{"formula": "m-zirconium oxide", "case": "(Mg_Zr–C_O) defect complex", "xc": "r2SCAN", "binding energy E_b for C_O^2+ + Mg_Zr^2- ⇌ (C_O–Mg_Zr)^0 (positive = bound) [eV]": 1.78, "binding energy E_b for C_O^0 + Mg_Zr^2- ⇌ (C_O–Mg_Zr)^2- (positive = bound) [eV]": 0.49, "binding energy E_b for C_O^2- + Mg_Zr^2- ⇌ (C_O–Mg_Zr)^4- (positive = bound) [eV]": -1.27}
{"formula": "HfZrO4", "sg": "Pc", "case": "vacancy of O next to a vacancy of Zr, an ordered alloy", "xc": "HSE06", "remark": "the host may rearrange around v_O–v_Zr(0); v_Zr can rearrange into a lower defect", "binding energy E_b for Vac_O^2+ + Vac_Zr^2- ⇌ (Vac_O–Vac_Zr)^0 (positive = bound) [eV]": 2.15}
{"formula": "4H-carborundum", "case": "(Mg_Si–Mg_Si) defect complex", "xc": "HSE06", "remark": "Mg_Si–Mg_Si can rearrange into a lower defect", "binding energy E_b for Mg_Si^0 + Mg_Si^+ ⇌ (Mg_Si–Mg_Si)^+ (positive = bound) [eV]": 0.08, "binding energy E_b for Mg_Si^0 + Mg_Si^0 ⇌ (Mg_Si–Mg_Si)^0 (positive = bound) [eV]": 0.14, "binding energy E_b for Mg_Si^- + Mg_Si^0 ⇌ (Mg_Si–Mg_Si)^- (positive = bound) [eV]": 0.17, "binding energy E_b for Mg_Si^- + Mg_Si^- ⇌ (Mg_Si–Mg_Si)^2- (positive = bound) [eV]": -0.20, "binding energy E_b for Mg_Si^2- + Mg_Si^- ⇌ (Mg_Si–Mg_Si)^3- (positive = bound) [eV]": -0.48}
{"formula": "cubic Sc2O3", "sg": "Ia-3", "case": "F on O's site next to a vacancy of Sc", "xc": "PBE0", "remark": "the host may rearrange around F_O–v_Sc(+2); the host may rearrange around v_Sc(+1)", "binding energy E_b for F_O^+ + Vac_Sc^+ ⇌ (F_O–Vac_Sc)^2+ (positive = bound) [eV]": 0.61}